Simulation summary

r2SCAN+rVV10 run on otherwise clean Si(001)-2×1, band of the wag of SiH2 bonded to two Si (one mode per cell) at the reacting site before the step SiH2* → Si* + H2(g) (bridging the two atoms of one dimer (Si and Si)), 2.4 nm² cell finished: ω_harm = 569 cm⁻¹
r2SCAN+rVV10 run on α-cristobalite SiO2(101) slab bearing 4.9 single silanols (≡Si-OH) per square nanometer of surface, band of the rock of SiH2 bonded to two O (mixed with the bend of OH bonded to Si; one mode per cell) at the reacting site after the step O-SiH3* + H2O → O-SiH2(OH)* + H2 (earlier: SiH3(NiPr2) binds at O-H and loses NiPr2 as HNiPr2), 1.6 nm² surface cell (remark: such values missed their lab check in r2SCAN+rVV10; the product may have lower forms) finished: ω_harm = 657 cm⁻¹, harmonic frequency with H replaced by D = 495 cm⁻¹
DFT (PBEsol) run on (0001)-oriented β-Si3N4 with 6.0 NH2 and 6.0 NH surface species per nm², band of the Si-N stretch of NH2 bonded to Si (mixed with the motion of the slab's own bonds; 2 modes per cell) at the reacting site before the step N-MoF5* + NH3 → N-MoF4(NH2)* + HF (earlier: MoF6 binds at N-H and loses F as HF; one surface proton had also moved), 1.5 nm² surface cell (remark: such values missed their lab check in r2SCAN+rVV10) finished: intensity-weighted mean harmonic frequency = 852 cm⁻¹
DFT (r2SCAN) run on m-hafnium(IV) oxide, complex of nitrogen substituting for oxygen and a hydrogen interstitial, charge +2, at a 3-fold site of O, C1 symmetry, local vibrational mode: the highest of 3, mainly a stretch of N-H finished: harmonic vibrational wavenumber = 3402 cm⁻¹, wavenumber ν̃ in the harmonic approximation for ²H on the defect's H site = 2485 cm⁻¹, harmonic wavenumber after ¹⁴N → ¹⁵N isotopic substitution at the defect N atom = 3394 cm⁻¹